c-BN, hydrogen in an interstitial position (H_i), total magnetization (μB): 0 for q = +1, 1 for q = 0 by HSE06 (remark: from an extrapolated curve; such barriers missed their lab check, and real ones can be far lower) → classical activation energy for electron capture at charge +1, from the CC diagram 0.31 eV
isolated Bi adatom on hydroxylated α-Al2O3(0001) with 15.3 bridging OH per nm², no reaction with the surface by r²SCAN+rVV10 (remark: this method missed its lab check) → adatom binding energy Eb, free-atom reference (positive = bound) 0.29 eV
gas-phase protolytic ligand exchange between MoI4 and CH3CH(CH3)OH forming Mo(CH3CH(CH3)O)I3 and HI by transition-state theory with Eckart tunneling on PBE0-D3(BJ)//ωB97X-D3(BJ) (remark: the same calculation in ωB97M-V missed its lab check on rates) → log10 k at 100 °C (high-pressure limit, k in cm³ molecule⁻¹ s⁻¹) -17.4, log10 k at 200 °C (high-pressure limit, k in cm³ molecule⁻¹ s⁻¹) -16.9, log10 k at 300 °C (high-pressure limit, k in cm³ molecule⁻¹ s⁻¹) -16.5, log10 k at 400 °C (high-pressure limit, k in cm³ molecule⁻¹ s⁻¹) -16.2
Pt(111) with a quarter monolayer of N by RPBE (remark: the added element's arrangement is assumed) → electron work function 5.65 eV
TiAl (P4/mmm), Br_i diffusion, ∥ [001] (fastest axis), P_Br2 = 1 bar, hypothetical dilute solid solution with no compound formed by PBEsol + harmonic transition-state theory on rescaled r²SCAN geometries and vibrations (remark: not checked against measurements; run without spin, though r2SCAN would give the crystal moments) → log₁₀[Φ/(atoms m⁻¹ s⁻¹)] at 100 °C -49.9, log₁₀[Φ/(atoms m⁻¹ s⁻¹)] at 400 °C -19.7, log₁₀[Φ/(atoms m⁻¹ s⁻¹)] at 800 °C -5.6
Si0.5Ge0.5(100) with OH at each dimer's Si site and H at its Ge site, arranged on alternate sides of the dimer row, band of the symmetric C-H stretch of CH3 bonded to N (6 modes per cell) at the reacting site after the step O-H* + Hf(NMe2)4 → O-Hf(NMe2)3* + HNMe2, 1.2 nm² supercell by r²SCAN+rVV10 (remark: one random arrangement of the alloy; the product may have lower forms) → average interatomic distance in the bonds that stretch 1.102 angstrom, Cartesian force constant of the bonded pair projected onto the bond axis 27.1 eV/Å²
monoclinic HfO2, complex formed by a substitutional barium impurity at the hafnium site and a substitutional barium impurity at the hafnium site (Ba_Hf–Ba_Hf), charge 0, on the O site with 3 Hf at 2.04 to 2.14 Å, atom: Hf with 8 O at 2.03 to 2.64 Å, 2.6 Å from the defect by HSE06 ΔSCF on r²SCAN geometries (remark: such values missed their lab check, which had only other elements; the frozen core may make Hf's shifts 10 to 20% too large) → EB(Hf 4f) − EB(Hf 4f, perfect crystal) -0.07 eV
AlAs (F-43m), recoiling Al atom, bonded to 4 As, 144-atom cell at 0 K, kicked along [-1 1 0.2], 43° from pointing at a bonded neighbour, on a line that passes 0.6 Å from the Al atom 4.0 Å ahead by r²SCAN molecular dynamics (remark: not checked against measurements; from the kinematics of one head-on collision with a free atom) → E_min of Xe ions to transfer Ed (any surviving defect) 18.4 eV, E_min of electrons to transfer Ed (any surviving defect) 115 keV
a Ge vacancy near the interface of SiO2 on Ge(001), 4.9 Å into the Ge from interface 1, at a site bonded to 4 Ge by HSE06 (remark: one site in one model) → total spin magnetic moment (q = -4) 0.00 Bohr magnetons, shortest Ge-Ge distance across the vacancy in charge state -4 2.95 angstrom
zinc-blende GaAs, complex formed by a substitutional beryllium impurity at the gallium site and a substitutional nitrogen impurity at the arsenic site (Be_Ga–N_As), charge -1, C3v symmetry, local vibrational mode: the 2nd highest of 4, shared by the defect's N and Be, 2-fold degenerate by HSE06 at r²SCAN's lattice → harmonic frequency calculated in the 64-atom host supercell with one k-point 488 1/cm
additional Ni atom in carbon-doped oxide (SiCOH) with one methyl per Si atom, net charge -1, Fermi energy at midgap, cell average over ground-state sites by r²SCAN (remark: not checked against measurements; the glass is a bond-switching model) → heat of solution relative to bulk Ni 4.74 eV, solution energy with a gas-phase Ni atom as reference 0.15 eV
zinc blende AlN co-doped with 16.7% Ga and 16.7% Gd on the cation sites, no applied stress, one SQS realization with cell contents Al32Ga8Gd8N48 by r²SCAN+rVV10 (remark: not checked against measurements; sensitive to the k-mesh or electronic state) → energy relative to the wurtzite phase 43.5 meV per formula unit